Simulation summary

gold interstitial in amorphous Si$_{2}$N$_{2}$O, q = +1 e, Fermi level in mid-gap, arithmetic mean over the global-minimum sites of the cells by PBEsol on r2SCAN geometries (remark: not checked against measurements; a learned potential made the glass) => insertion energy relative to bulk Au 2.53 eV, insertion energy relative to an isolated Au atom -1.20 eV
IrAl (space group Pm$\bar{3}$m), iodine trapped by the iridium vacancy, I adjacent to 8 Al and 6 Ir, including the cost of creating the vacancy, HI as I source with H$_{2}$ as by-product, elemental reservoir for the removed Ir by RPBE on rescaled r2SCAN geometries (remark: not checked against measurements; the real crystal is probably full of vacancies, unlike this ideal one) => solution energy E$_{sol}$ excluding zero-point energy 7.85 eV, solution energy E$_{sol}$ with r²SCAN ZPE 7.87 eV
the reaction Si3H8* → SiH3SiH2SiH2* + H* on Ru/Si-terminated CsCl-type RuSi(110) precovered with 12.3 O per nm², 0.97 nm² cell by harmonic transition-state theory on rev-vdW-DF2 (remark: this method missed its lab check on clean surfaces' barriers; the layer has a lower arrangement that the search missed; the surface itself rearranges; counts from the reactant's rearranged layer; the search may have missed a lower arrangement of the layer; may include a further rebuilding of the surface; any barrier to entering the layer is left out) => log10(s$_{r}$) at 300 °C, with s$_{r}$ the reactive sticking coefficient without blocking by the layer -6.2
a Ga vacancy with added 2 H near the interface of Al2SiO5 on GaN(0001), 3.5 Å into the GaN from interface 1, the Ga face, (0001), of GaN against Al2SiO5 by hybrid DFT (HSE06) (remark: one site in one model; a broken-symmetry spin state) => net spin moment, q = +1 0.00 μ_B, max. Hirshfeld spin per atom (N, q = +1) 0.74 μ_B
BN (space group F$\bar{4}$3m), Mg$_{\mathrm{B}}$-C$_{\mathrm{N}}$ complex, charge +1, spin 1/2, about C1 symmetry, nucleus: N with 4 B at 1.55 to 1.57 Å, 2.39 Å from the atom with the most spin by r2SCAN on HSE06 geometries (remark: probably depends on the cell's size) => ¹⁴N quadrupole coupling constant e²qQ/h 0.33 MHz, Voronoi spin population of the atom 0.051 electrons
single Sn atom adsorbed at the B step edge (triangular microfacet) of Ru(0001) by transition-state theory on r2SCAN+rVV10 with PBEsol's prefactor (remark: this method missed its lab check on barriers; the program warned about an electronic state; the slab's magnetism may be an artefact) => terrace diffusion hop rate per path at 25 °C 6.4e+09 s⁻¹, terrace diffusion hop rate per path at 100 °C 1.9e+10 s⁻¹, terrace diffusion hop rate per path at 250 °C 6.5e+10 s⁻¹
2H-MoSe2 (P63/mmc) with Re on 4.17% of the Mo sites (6.7×10²⁰ cm⁻³), bulk layered crystal, periodic array of neutral dopants, at the undoped r2SCAN+rVV10 lattice, no spin-orbit coupling by HSE06 on r2SCAN+rVV10 geometries (remark: not checked against measurements; unreliable, as the coarse k-mesh may polarize the carriers falsely) => difference in valence band edge energy between spin channels (minority minus majority) 0.021 eV, CBM spin splitting (minority − majority) 0.011 eV
monoclinic HfO$_{2}$ (space group P2$_{1}$/c), Os$_{\mathrm{Hf}}$, charge +1, spin 3/2, about C1 symmetry, nucleus: O with 3 Hf at 2.06 to 2.13 Å, 2.77 Å from the atom with the most spin by DD-PBE0 on HSE06 geometries => isotropic part of the ¹⁷O hyperfine tensor -4.33 MHz, ¹⁷O anisotropic HFCC A$_{aniso}$ (A∥ = A$_{iso}$ + 2A_aniso) -1.99 MHz, eQV_zz/h at the ¹⁷O nucleus 1.73 MHz, Voronoi spin population of the atom 0.035 electrons
ZrSiO$_{4}$ (space group I4$_{1}$/amd), P$_{\mathrm{Si}}$-P$_{\mathrm{Si}}$ complex, net charge +1, electron spin 1/2, roughly Cs local symmetry by r2SCAN on HSE06 geometries (remark: this charge is never the stable one) => net unpaired spin on all oxygen atoms combined 0.20 electrons, net unpaired spin on all phosphorus atoms combined 0.01 electrons, net unpaired spin on all silicon atoms combined 0.02 electrons, net unpaired spin on all zirconium atoms combined 0.77 electrons
single nitrogen vacancy near the interface of fully strained Al$_{0.5}$Ga$_{0.5}$N on (0001)-oriented GaN, 6.1 Å into Al$_{0.5}$Ga$_{0.5}$N from interface 1, Ga-face GaN (0001) / Al$_{0.5}$Ga$_{0.5}$N, mixed 2 Al, 2 Ga coordination by hybrid DFT (HSE06) (remark: one site in one model) => net spin moment, q = +2 1 μ_B, smallest Ga-Ga interatomic distance across the vacant site (charge state +2) 3.54 angstrom, max. Hirshfeld spin per atom (Ga, q = +2) 0.16 μ_B
bare molybdenum (110) substrate, band of the In-C stretch of CH3 bonded to In (one mode per cell) at the reacting site after the step InMe3 → InMe2* + Me*, 1.1 nm² supercell by DFT-PBEsol (remark: not checked against measurements; the product may have lower forms) => infrared band strength per cell for out-of-plane polarisation 9.6 km/mol
HCO adsorbed on Ir(211) precovered with 1.6 (MeCp) per nm², 1.82 nm² cell by RPBE//rev-vdW-DF2 (remark: the same calculation in rev-vdW-DF2 missed its lab check on clean surfaces; the clean surface's cell may differ in width) => shift in adsorption energy vs. the clean surface (positive if weaker) 0.04 eV
amorphous Ga-Zn oxide (Ga:Zn = 2:1), O atom (bonded to 3 Ga; 2.60 Å from the defect) at interstitial H (charge -1; as H on metal; nearest metals Zn at 1.7 Å, Ga at 1.7 Å, Ga at 3.2 Å, Ga at 3.3 Å and Ga at 3.4 Å) by HSE06 on r2SCAN geometries (remark: such values missed their lab check; a learned potential made the glass; usually not the lowest form at this charge; includes a lasting rearrangement of the glass) => oxygen-17 quadrupolar coupling C_Q 5.88 MHz
zircon-type HfSiO$_{4}$, P$_{\mathrm{Si}}$-F$_{\mathrm{O}}$ complex, charge +1, spin 1/2, about Cs symmetry, nucleus: O with 1 P at 1.54 Å and 2 Hf at 2.26 Å, 1.54 Å from the atom with the most spin by PBEsol on HSE06 geometries (remark: this charge is never the stable one) => isotropic part of the ¹⁷O hyperfine tensor -55.2 MHz, ¹⁷O anisotropic HFCC A$_{aniso}$ (A∥ = A$_{iso}$ + 2A_aniso) -14.1 MHz, eQV_zz/h at the ¹⁷O nucleus -4.89 MHz, Voronoi spin population of the atom 0.083 electrons
3C-SiC (space group F$\bar{4}$3m), Cr$_{\mathrm{Si}}$, 3C polytype, charge +1, spin 1/2, about D2d symmetry, nucleus: C with 4 Si at 1.88 to 1.89 Å, 3.62 Å from the atom with the most spin, mean of 4 alike by r2SCAN on HSE06 geometries => Voronoi spin population of the atom -0.007 electrons
a-Ga-Zn-O (cation ratio Ga:Zn = 5:1), 13 O atoms (those within 4 Å of the defect) at an O vacancy (charge 0; the missing O was bonded to 1 Ga and 2 Zn; nearest metals Ga at 1.5 Å, Zn at 1.6 Å, Zn at 2.5 Å, Ga at 3.2 Å and Ga at 3.5 Å) by DFT (r2SCAN) (remark: not checked against measurements; a learned potential made the glass) => average initial-state O 1s BE shift vs. the same atoms in the defect-free cell 0.00 eV
gaseous ReBr3, name: rhenium tribromide by G0W0@ωB97X-D3(BJ)//ωB97X-D3(BJ) (remark: not checked against measurements) => binding energy of occupied level 19 counted down from the HOMO, degenerate levels counted once 24.2 eV, binding energy of occupied level 20 counted down from the HOMO, degenerate levels counted once 24.6 eV
In$_{2}$O$_{3}$ with an amorphous structure, In atom (bonded to 5 O and 2 H; to 6 O without the defect; 2.02 Å from the defect) at an O vacancy holding two H (charge 0; as two H on metals; the missing O was bonded to 4 In; nearest metals In at 2.0 Å, In at 2.2 Å, In at 2.3 Å, In at 2.4 Å and In at 3.3 Å) by DFT (r2SCAN) (remark: such values missed their lab check, which had only other elements; a learned potential made the glass) => ¹¹⁵In C_Q -95 MHz, η$_{Q}$ 0.77
clean GaN(10$\bar{1}$0) slab, band of the antisymmetric Si-C stretch of CH3 bonded to Si (mixed with the rock of CH3 bonded to Si; the lower in wavenumber of 2 such; one mode per cell) at the reacting site after the step SiMe3(NMe2) → SiMe3* + NMe2*, 1.0 nm² supercell by rev-vdW-DF2 (remark: the product may have lower forms) => mean internuclear distance r of the bonds taking part in the stretch 1.892 angstrom
diamond(100)-(2×1), with one H on each dimer atom, after adsorbing 1.0 O per nm², reaction O(g) → O(surface), surface unit cell of 1.01 nm² by HSE06//r2SCAN+rVV10 (remark: r2SCAN+rVV10 missed its lab check on metals; a rebuilt layer, which a real surface needn't reach) => average ΔE of reaction over the coverage range from zero to the present coverage -4.29 eV
a-Ga-Zn-O (cation ratio Ga:Zn = 1:1), O atom (bonded to 2 Ga and 1 Zn; 3.11 Å from the defect) at an O vacancy (charge 0; the missing O was bonded to 1 Ga and 2 Zn; nearest metals Ga at 1.5 Å, Zn at 1.8 Å, Zn at 2.1 Å, Ga at 2.8 Å and Ga at 3.3 Å) by LAK on r2SCAN geometries (remark: such values missed their lab check; a learned potential made the glass) => oxygen-17 quadrupolar coupling C_Q 4.69 MHz
AlN, H$_{\mathrm{i}}$-V$_{\mathrm{N}}$ complex, charge -2, Cs symmetry, local vibrational mode: the 3rd highest of 3 by RPBE at r2SCAN's lattice => harm. freq. 1149 cm⁻¹
a Ge vacancy near the interface of pseudomorphic Si0.5Ge0.5 on Si(001), 2.1 Å into the Si0.5Ge0.5 from interface 1, at a site bonded to 4 Si by HISS (remark: one site in one model; shallow levels aren't counted; a nearby site is lower; a lower state of another sort isn't counted) => charge state with minimum formation energy at the Si$_{0.5}$Ge$_{0.5}$ VBM 0.00 e, stable charge state at the CBM of Si$_{0.5}$Ge$_{0.5}$ -2 e
AlP (F-43m) with 6.25% of the P atoms replaced by Te (1.5×10²¹ cm⁻³), regularly spaced neutral dopants, constrained to the pristine r2SCAN cell, no SO coupling by DFT (r2SCAN) (remark: not checked against measurements) => number of free electrons per dopant atom 1